Computed values

gamma′-trinickel aluminide, Nb_Al, substituted fraction x = 1/8 by PBEsol+DMFT → largest persistent d-electron local moment in the paramagnet 0.143 μB, largest instantaneous d-electron local moment 1.722 μB
Ga8Ru3Y3 [C2/m], Pt_Ru (4-fold site), substituted fraction x = 1/6 by PET-OMat-S (machine-learned potential) → substitution energy -1.19 eV
AlCoFeNi [F-43m], V_Co^0, 32 atoms/cell by rMS-RPBEl (remark: doubtful) → M_tot per cell 39.21 μB
As5In8P3 [P3m1] by r²SCAN+D4 → calculated widest band gap in the vicinity of the Fermi level 0.375 eV, calculated HOMO-LUMO gap 0.375 eV
MgY2 [Cmcm] by HSE → electronic density of states near the Fermi level (within about 0.2 eV) 0.899 states/eV per atom
GeTe3Ti [R-3] by LDA → frequency of the lowest Γ-point optical mode (negative values denote imaginary frequencies) 19.06 cm-1
NbP2 [C2/m], (110) surface, 6.0 Å film by HSE (remark: doubtful: it includes the strain energy of another functional's geometry) → surface energy σ 1.70 J/m²
Al3As3InSb [R3m] by HSE → calculated smallest valence-to-conduction band gap at the same k-point 1.238 eV
As2Ni7Te (100) [I4/mmm], 5.7 Å thin film by HSE → work function 4.71 eV
LaMgPdSi2 [I-4m2] by PET-MAD-S 1.6 (machine-learned potential) (remark: without LO-TO splitting) → ω_max(Γ) 386 cm-1
Sn2Zn [Fm-3m], Cu_Zn, substituted fraction x = 1/8 by LDA → substitution energy -0.17 eV
BaZnIn3 [I4mm], (100) surface, 4.7 Å film by SCAN+rVV10 (remark: doubtful: it includes the strain energy of another functional's geometry) → surface energy σ 0.77 J/m²
Ca2NbRu6Ta3 [I4mm] by HSE12s → electronic density of states near the Fermi level (within about 0.4 eV) 0.337 states/eV per atom, energy relative to the composition-weighted average of CaNb2Ru3 and CaTa2Ru3 in their P4/mmm forms 0.532 meV/atom
BaBrI [P-62m] by GGA-PBEsol → volume 35.5 Å³/atom
AuBa4Ga [P4/mmm], Y_Ba (next to 5 Ba and 4 Ga), substituted fraction x = 1/16 by r²SCAN+SOC → electronic density of states near the Fermi level (within about 0.4 eV) 0.890 states/eV per atom
HfO8Si2Ti [Pm], N_O (site 8 of 8), substituted fraction x = 1/32 by B3LYP → calculated widest band gap in the vicinity of the Fermi level 3.131 eV, calculated HOMO-LUMO gap 3.131 eV, M_tot per cell 1 μB, maximum spin magnetic moment on a single atom 0.681 μB
In2NNi6 [Fm-3m] by MACE-MPA-0 (machine-learned potential) → E_f -0.11 eV atom⁻¹
Al3AsIn4P6 [R3m], V_In^0 (site 2 of 4), 42 atoms/cell by PBEsol+D3(BJ) (remark: doubtful) → M_tot per cell 0.001 μB, maximum spin magnetic moment on a single atom 0.000 μB
NbV2C2 [R-3m], (11-20) surface, 7.5 Å film by GGA-PBEsol → mean distance to the closest neighbouring atom 1.994 angstrom, slab thickness between the outermost nuclei 5.988 angstrom, minimum distance between any two atoms 1.910 angstrom
Ag2PdSn (11-20) [P-6m2], 6.0 Å thin film by GGA-PBEsol (remark: doubtful) → electronic density of states near the Fermi level (within about 0.2 eV) 0.512 states/eV per atom
ZrNbCN [P3m1], neutral N interstitial, 36-atom cell, from the pure elements by GGA-PBEsol → formation energy E_f 2.65 eV
U2Cu4As5 [I4/mmm] by SevenNet-l3i5 (machine-learned potential) → volume 17.6 Å³/atom
B2Ca3PdPt6 [C2/m], V_Pt^0 (12-fold site), vs. pure elements, 36 atoms/cell by GGA-PBEsol → formation energy E_f 2.46 eV
Pb3S2Se [P21/m] by LDA (remark: doubtful: it includes the strain energy of another functional's geometry) → E_f -0.56 eV atom⁻¹